First-principles data

Compound & Space group & Functional & Result \\
\hline
orthorhombic Ni$_2$InP & Pmmn & r2SCAN & elastic constant (C44) 75.4 GPa; elastic constant (C55) 21.6 GPa; elastic constant (C66) 93.1 GPa \\
orthorhombic C$_{10}$H$_8$Br$_2$CdN$_2$ & Pban & r2SCAN+rVV10 & elastic constant (C11) 125 GPa; elastic constant (C12) 5.8 GPa; elastic constant (C13) 9.2 GPa; elastic constant (C22) 29.0 GPa; elastic constant (C23) 9.6 GPa; elastic constant (C33) 24.9 GPa \\